DFT results

| formula | space group | system | method | remark | result |
|---|---|---|---|---|---|
| SrCaAgBi | F-43m, cubic | neutral Bi-on-Ca antisite, 32-atom simulation cell | HSE | doubtful: the k-mesh, or the interpolation on it, may be too coarse | calculated E_gap (HOMO-LUMO) 0.038 eV; total spin magnetic moment of the cell 3 μ_B; largest atomic spin magnetic moment 0.237 μ_B |
| RuPt2Al4 | R-3m, rhombohedral | (10-11) surface plane, t_film = 10.8 Å | GGA-PBEsol | - | WF 4.42 eV |
| La2CrNiO6 | R-3, rhombohedral | - | GGA-PBEsol | - | DOS within ~0.4 eV of E_F 0.430 states/eV per atom; degree of spin polarisation around E_F 90.94 %; largest atomic spin magnetic moment 2.076 μ_B; formation energy referenced to the R-3c phases of LaNiO3 and LaCrO3 -6.452 meV per atom |
| NaGaGeS4 | I-4 | B substituting for Ge, 1 in 4 | r²SCAN | - | a-axis length 6.160 angstrom; lattice constant c 8.759 angstrom; mean dopant-site bond length (CN = 4) 1.930 angstrom; relative change in volume per atom -2.001 % |
| Fe5CoPt4 | Pmmm, orthorhombic | - | vdW-DF2 | - | DOS within ~0.2 eV of E_F 0.889 states/eV per atom; degree of spin polarisation around E_F -25.08 %; largest atomic spin magnetic moment 2.713 μ_B |
| InAuAs2 | C2/m, monoclinic | (010) surface plane, t_film = 5.5 Å | HISS | doubtful: it includes the strain energy of another functional's geometry | surface formation energy 0.81 J/m2 |
| Nb2V2C3 | R3m, rhombohedral | Ta substitutional on Nb (6-fold site), sublattice concentration 1/8 | mBEEF | - | DOS within ~0.4 eV of E_F 0.558 states/eV per atom |
| NiAuSn3 | P21/c, monoclinic | - | r2SCAN+rVV10 | - | formation energy -0.07 eV atom⁻¹ |